Calculated properties

indium on the silicon site near the interface of a-SiO2 on a-InGaZnO4 (0.2 Å from interface 1 in a-SiO2, coordinated by 4 O) was studied in HSE06 (remark: one site in one model; shallow levels aren't counted; a charge may be bound only by the small cell), where its equilibrium trap charge state with E_F at E_v of a-InGaZnO4 equals 1 e and its most stable charge state when E_F lies at the CBM of a-InGaZnO4 equals -1 e. V_O with 2 N substituting for 2 adjacent O, near the amorphous Al2O3/amorphous InGaZnO4 interface (at a depth of 5.1 Å in amorphous Al2O3 from interface 1) was studied in TASK (remark: one site in one model; shallow levels aren't counted; the defect moves or rebonds away from this site; includes a wider rearrangement of the stack; a more oxidized form may be more stable), where its equilibrium trap charge state with E_F at E_v of a-InGaZnO4 equals 6 e.